Calculated properties

Crystal, Theory, Remark, Bond dissociation energy D_0 [eV]
gas-phase dissociation Si(OMe)3(O2CH) → Si(OMe)2(O2CH) + OCH3, r²SCAN-D4//ωB97X-D3(BJ), not checked against measurements, 4.69
dissociation of TaF2(OH) into TaF(OH) and F in the gas phase, CCSD(T)//ωB97X-D3(BJ), not checked against measurements; a ground state's spin is unsure, 6.66
gas-phase dissociation SeH(OtBu) → Se(OtBu) + H, ωB97M-V//ωB97X-D3(BJ), not checked against measurements, 2.90
reaction Cr(PF3)3(g) → Cr(PF3)2(g) + PF3(g), PBE0-D3(BJ)//ωB97X-D3(BJ), not checked against measurements; a ground state's spin is unsure, 1.17
gas-phase dissociation ZnEt(OMe) → ZnEt + OCH3, ωB97M-V//ωB97X-D3(BJ), not checked against measurements, 3.61
the gas-phase dissociation MgCl(OH) → Mg(OH) + Cl, B2GP-PLYP-D3(BJ)//ωB97X-D3(BJ), not checked against measurements, 4.72
gas-phase dissociation SbHMe → SbMe + H, B2GP-PLYP-D3(BJ)//ωB97X-D3(BJ), not checked against measurements, 2.53
the gas-phase dissociation Ge(SH)2 → Ge(SH) + SH, r²SCAN-D4//ωB97X-D3(BJ), not checked against measurements, 3.25